At the SCAN level, W<sub>2</sub>RuCo<sub>3</sub> in R-3m shows a near-Fermi-level density of states (DOS, window half-width ≈ 0.2 eV) of 0.832 states/eV per atom, a spin polarisation in the vicinity of the Fermi level of -17.39 % and a max. atomic spin moment m<sub>s</sub> of 1.638 μ_B.